Computed values

With r2SCAN meta-GGA, we obtain for Sc6CoCu5 [Immm] a number of electrons in occupied 3d states per Sc atom of 2.0, a band center ε_3d − EF of occupied Sc states of -1.87 eV, a number of electrons in occupied 3d states per Co atom of 7.9, a band center ε_3d − EF of occupied Co states of -1.93 eV, a number of electrons in occupied 3d states per Cu atom of 9.7 and a band center ε_3d − EF of occupied Cu states of -3.36 eV.